Simulation summary

compound; system; functional; remark; result
pseudomorphic Si0.75Ge0.25 on Si(001); "Si atom (bonded to 3 Si at 2.35 to 2.40 Å; 2.1 Å from the defect's centre; 7.6 Å into the Si from the other interface) at a Si vacancy (charge -1; spin moment 1 μB; 7.5 Å into the Si from the interface) in a stack"; PBEsol ΔSCF on HSE06 geometries; "atoms' shifts narrowly missed their lab check; one small model of the interface; includes a move of the unpaired electrons, which photoemission may not show; the frozen core made Si's shifts 12% too large in test molecules"; Si 2p chemical shift due to final-state effects, relative to the same atom in the defect-free system -0.44 eV
commensurately grown Si0.5Ge0.5 on the (001) surface of silicon; "Si atom (bonded to 2 Si at 2.37 to 2.50 Å and 1 Ge at 2.42 Å; 2.0 Å from the defect's centre; 2.1 Å into the Si0.5Ge0.5 from the interface) at a Ge vacancy (charge -1; spin moment 1 μB; 3.5 Å into the Si0.5Ge0.5 from the interface) in a stack"; PBEsol ΔSCF on HSE06 geometries; "atoms' shifts narrowly missed their lab check; one small model of the interface; includes a move of the unpaired electrons, which photoemission may not show; the frozen core made Si's shifts 12% too large in test molecules"; final-state contribution to the Si 2p binding-energy shift relative to the mean line inside defect-free Si0.5Ge0.5 -0.35 eV